DFT results

- SrMgPd2Si2 in P-3m1: r2SCAN meta-GGA permittivity at 633 nm (ε1) -5.4, permittivity at 633 nm (ε2) 11
- Pt$_{3}$YSi in I4mm: r2SCAN meta-GGA permittivity at 633 nm (ε1) -2.0, permittivity at 633 nm (ε2) 20
- NiSi$_{2}$ in Fm$\bar{3}$m: r2SCAN meta-GGA permittivity at 633 nm (ε1) 13, permittivity at 633 nm (ε2) 11
- Pb$_{3}$CuHf$_{5}$ in P6$_{3}$/mcm: r2SCAN meta-GGA permittivity at 633 nm (ε1) 7.6, permittivity at 633 nm (ε2) 17
- Zn$_{4}$Ni$_{3}$ in P6$_{3}$/m: r2SCAN meta-GGA permittivity at 633 nm (ε1) -8.1, permittivity at 633 nm (ε2) 15
- Sr3AgAl4 in Pmmn: r2SCAN meta-GGA permittivity at 633 nm (ε1) -1.8, permittivity at 633 nm (ε2) 20
- Ba2MgAu4Sn3 in P-4m2: r2SCAN meta-GGA permittivity at 633 nm (ε1) -0.28, permittivity at 633 nm (ε2) 20
- CuPd$_{6}$Zr in P4/mmm: r2SCAN meta-GGA permittivity at 633 nm (ε1) 10, permittivity at 633 nm (ε2) 27